Simulation summary

CoPbH₃ [Cmcm] by rVV10 => longest Co–X distance (X = first-shell neighbor) 1.652 Å
Cu2InGaO4 [P-3m1] by rSCAN => volume 12.3 Å3/atom
BaCaZr₂O₆ [P4/mmm] by DFT-PBEsol => formation energy from the elements -3.28 eV per atom
AgInAsCl [P3m1], -2% biaxial strain in the (0001) plane by DFT (LDA) (remark: doubtful: the gap is so narrow that the bands may be crossed or inverted) => calculated minimum direct energy gap 0.087 eV
ZnSnO₂ [P4mm], at 2 GPa by rev-vdW-DF2 => volume 15.9 Å3/atom
PtNi₄Si₅ [P4/mmm] by rev-vdW-DF2 => average DOS within approximately ±0.2 eV of the Fermi level 0.358 states/eV per atom
CrH₂ (chromium dihydride) [Fm3̄m] by DFT-r2SCAN (remark: not the ground state; doubtful) => volume 6.9 Å3/atom
WTa3Se4Te4 [P3m1], +1% uniaxial strain along [0001] by rVV10 => lattice parameter a 3.570 Å, unit-cell edge length c 27.59 Å, D_calc 8.468 g/cm³, nearest-neighbor distance averaged over all atoms 2.707 Å, minimum first-shell distance around Ta 2.627 Å, longest Ta–X distance (X = first-shell neighbor) 2.830 Å
ZrTaSi₄ [F222], on the lattice of TiTaSi4 by DFT-PBE => average DOS within approximately ±0.2 eV of the Fermi level 0.205 states/eV per atom
AlCu [R3̄m], +0.5% biaxial strain in the (10-10) plane by DFT-PBE => average DOS within approximately ±0.2 eV of the Fermi level 0.316 states/eV per atom, ΔE vs. the undeformed cell 0.221 meV/atom, mean biaxial stress (tension positive) 0.658 GPa
Au₃Ga₃Se₅Te [Cm], on the lattice of In3Ga3Se5Te by PBE+D3(BJ) => nearest-neighbor distance averaged over all atoms 2.472 Å, average nearest-neighbor distance at the 4-coordinate Au site 2.624 Å
TaNbN2 [Pmmn] by WC (remark: doubtful: it includes the strain energy of another functional's geometry) => formation energy from the elements -1.13 eV per atom
Ru₂Pt₂GeSi₃ [Pm] by PET-OMat-S (machine-learned potential) => modulus of rigidity (Hill average) 91.01 GPa, VRH-averaged elastic modulus E 235.0 GPa
WReS₄ [Cm], +3% biaxial strain in the (100) plane by PBE+D3(BJ) => calculated energy band gap 0.00 eV
ordered Sn₀.₅Ge₀.₅O₂ [Pmn2₁], +1% biaxial strain in the (010) plane by HSE06@PBE => calculated energy band gap 2.22 eV
double perovskite MgGd₂IrO₆ by PBE+U => magnetization M 1.30 μB/atom